We ran DFT (PBEsol) on MgAl4As4Se (R3m, No. 160) (remark: without LO-TO splitting) and found that its top optical phonon is 378 cm⁻¹.